* Hf₂N (Pnnm, no. 58): DFT-r2SCAN density ρ 13.41 g/cm³, energy above the lowest-energy combination of other phases 5 meV per atom, crystal binding energy relative to isolated atoms 7.19 eV per atom, Fermi-level density of states 0.38 per eV per atom
* Sb₂Te₃ (Pnma, no. 62): the study of doping limits (r2SCAN+rVV10, against HSE06's band edges) depth of the n-type pinning level below the bottom of the conduction band 0.29 eV
* Sr2PtZn3 (Cm): DFT-r2SCAN density ρ 6.63 g/cm³, energy above the lowest-energy combination of other phases 25 meV per atom, crystal binding energy relative to isolated atoms 2.77 eV per atom, Fermi-level density of states 0.57 per eV per atom
* CsCl-type RuSi: DFT-PBEsol E_f -0.72 eV per atom; vs experiment: RuSi (phase not stated): formation enthalpy = -84.5 kJ/mol, or -0.438 eV/atom (298 K)
* Nb₂Co₂₁B₆ (Fm-3m, no. 225): DFT-r2SCAN largest atomic magnetic moment 2.10 μB, Js 1.02 T, absolute DOS spin polarization at EF 39 %, energy of the lowest non-ferromagnetic order relative to the ferromagnetic state 18 meV per magnetic atom
* ordered Mg₀.₂Zn₀.₈Te(0 0 1) surface (I-4m2, no. 119): r2SCAN+rVV10 surface energy γ 0.53 J m-2
* LaMoO3 (Pnma), (121) surface: PET-MAD, on structures that it relaxed and DFT didn't (remark: on (121), next to La and Mo) machine-learned force field (MLFF) energy of side-by-side N₂ dissociation products at MLFF-optimized geometries -2.12 eV
* La₂HfSe₅ (Pnma, no. 62): DFT-HSE06 E_f -2.02 eV per atom
* Ta4SeS (P4mm): optB88-vdW density ρ 12.56 g/cm³, energy above the lowest-energy combination of other phases 30 meV per atom, Fermi-level density of states 0.61 per eV per atom
* NaInTe₂ (I4/mcm, no. 140): DFT-HSE06 theoretical energy band gap 1.39 eV
* OsGa15Bi8P8 (C2): r2SCAN+rVV10 shear modulus μ 33 GPa, Young's modulus (Y) 84 GPa
* ScZr₂Bi (I-4, no. 82): r2SCAN+rVV10 theoretical energy band gap 0.00 eV